Simulation summary

rhombohedral GeLiP (space group No. 160)
functional: LDA
shear modulus (Hill average): 29.24 GPa
Young's modulus (Hill average): 72.32 GPa
elastic constant C11: 124.7 GPa
elastic constant C12: 23.10 GPa
elastic constant C13: 22.42 GPa